When Ra2AuInO4 in P4/mmm (-0.75% biaxial strain in the (110) plane) is calculated with r2SCAN+D3(BJ), the theoretical minimum direct energy gap is 2.168 eV. When TaHfMo2P4 in Amm2 is calculated with PET-OMat-S (machine-learned potential), the Hill shear modulus is 108.7 GPa, the Hill-averaged Young's modulus is 272.4 GPa, the ν (Hill average) is 0.253, the longitudinal acoustic velocity (polycrystalline average) is 6.065 km/s, the transverse sound velocity vt of the polycrystalline aggregate is 3.486 km/s and the Debye temperature ΘD from the average sound velocity is 460.6 K. When beta-SeO2 (+1.6% biaxial strain in the (001) plane) is calculated with PET-OMat-S+D3(BJ) (machine-learned potential) (remark: without LO-TO splitting), the highest phonon wavenumber at q = 0 (without LO–TO splitting) is 887 cm-1. When SrZrCu2Zn2 in P-3m1 is calculated with PET-OMAD-S (machine-learned potential) (remark: without LO-TO splitting), the highest phonon wavenumber at q = 0 (without LO–TO splitting) is 203 cm-1. When BSi2As in I-42d (at 3 GPa) is calculated with vdW-DF3-opt2, the lowest zone-center optical phonon frequency (negative if imaginary) is 143.2 cm-1. When Cs2Al2Sb2S in C2/m is calculated with DFT-PBEsol, the lowest zone-center optical phonon frequency (negative if imaginary) is 42.93 cm-1. When AlBAs2 in R3m (at 15 GPa) is calculated with DFT (LDA), the volume is 16 Å3/atom. We ran PET-OMat-S (machine-learned potential) on Ca2Os2Ge2C in C2/m and found that its volume is 18 Å3/atom. When SrSn2Te3 in P-3m1 is calculated with MACE-MPA-0 (machine-learned potential), the lowest zone-center optical phonon frequency (negative if imaginary) is 18.77 cm-1. We ran r2SCAN+D3(BJ) on ordered Ba0.5Ca0.5Mo2O4 in Amm2 and found that its density of states within about 0.4 eV of the Fermi energy is 0.298 states/eV per atom and its alloy formation enthalpy from the Cmcm parent compounds CaMo2O4 and BaMo2O4 is 2.107 meV per atom. When ScPtAl in P-62m is calculated with DFT-r2SCAN, the density of states within about 0.2 eV of the Fermi energy is 0.663 states/eV per atom. When ordered In0.5Al0.5N in R3m is calculated with DFT-HSE06, the lowest zone-center optical phonon frequency (negative if imaginary) is 67.85 cm-1.